First-principles data

Compound  Case  Functional  Remark  Initial-state ΔBE(Zn 1s) vs. the Zn mean in the defect-free film [eV]  Initial-state chemical shift of the Zn 1s XPS binding energy from the same atom's defect-free value [eV]
a-InGaZnO4 obtained at a quenching rate of 3 K ps⁻¹  Zn atom (bonded to 4 O; to 5 O without the defect; 2.30 Å from the defect) at an O vacancy holding one H (charge +1; as H on metal; the missing O was bonded to 1 In, 1 Ga and 2 Zn; nearest metals Zn at 1.8 Å, In at 2.2 Å, Zn at 2.3 Å, Zn at 3.0 Å and Ga at 3.1 Å)  DFT-r2SCAN  not checked against measurements; a learned potential made the glass; without the cell's charged background, about 0.2 eV higher per unit of positive charge; with the core hole its sign may differ  0.24  0.30